Computed values

| Compound | Symmetry | System | Method | Remark | Result |
|---|---|---|---|---|---|
| Ga4PN3 | P-43m | on the lattice of Al4PN3 | DFT (PBEsol) | doubtful | Hill shear modulus 76.72 GPa; Hill Young's modulus E_H 202.2 GPa; c11 249.6 GPa; c12 152.4 GPa; c44 104.2 GPa; isotropic Poisson ratio (VRH) 0.318 |
| MnPtSb | I-4m2 | - | MACE-MPA-0 (machine-learned potential) | not the ground state; doubtful | Hill shear modulus 35.67 GPa; Hill Young's modulus E_H 96.77 GPa; highest zone-center phonon frequency of the computed cell 190.2 1/cm; isotropic Poisson ratio (VRH) 0.356; longitudinal acoustic velocity (polycrystalline average) 3.977 km/s; transverse sound velocity v_t of the polycrystalline aggregate 1.879 km/s |
| InGaScSb3 | I4mm | - | MACE-MPA-0 (machine-learned potential) | - | Hill shear modulus 22.10 GPa; Hill Young's modulus E_H 56.92 GPa; c11 73.49 GPa; c12 44.11 GPa; c13 20.38 GPa; c33 86.43 GPa |
| Cd₅S₃Se₂ | I-4m2 | - | PET-OMat-S (machine-learned potential) | - | Hill shear modulus 16.85 GPa; Hill Young's modulus E_H 45.41 GPa; c11 77.37 GPa; c12 28.44 GPa; c13 43.12 GPa; c33 62.22 GPa |